First-principles data

DFT-HSE06 run on strontium lanthanum oxide (Sr2La2O5) in Cmce, orthorhombic, (001) facet, 10.2 Å film finished: calculated min. direct gap = 3.708 eV
rVV10 run on Hf2ZrS4Se2 in C2, monoclinic, free-standing 2D crystal, 1 layer finished: E_f = -1.5 eV/atom
DFT-r2SCAN run on europium molybdenum oxide (EuMoO4) in I41/a, tetragonal, (001) facet, 8.6 Å film finished: maximum spin magnetic moment on a single atom = 6.692 Bohr magnetons
DFT-r2SCAN run on Te2SeO7, V substituting for Te in a sheet, 1 in 8 finished: EA = 6.1 eV
DFT-r2SCAN run on Fe6Co2PdNi3 intermetallic in P2/m, monoclinic, Ni_{Fe}× (next to 3 Co, 4 Fe, 3 Ni and 2 Pd), 24-atom cell, from the pure elements (remark: doubtful: it includes the strain energy of another functional's geometry) finished: ΔE_f = -0.2 eV
DFT-PBEsol run on Ba5Ge2Bi in I4/mcm, neutral Ba interstitial, 32-atom cell, from the pure elements finished: ΔE_f = 1.3 eV
MS-PBEl run on La2CoZnBi intermetallic in P4/mmm, tetragonal, Au_{Zn}, 1 in 6 (remark: doubtful: it includes the strain energy of another functional's geometry) finished: energy of substitution = 0.0 eV
DFT-HSE06 run on lead cadmium tin telluride (Pb2CdSnTe4) in P4mm, tetragonal, (110) facet, 6.3 Å film finished: ionisation energy = 4.5 eV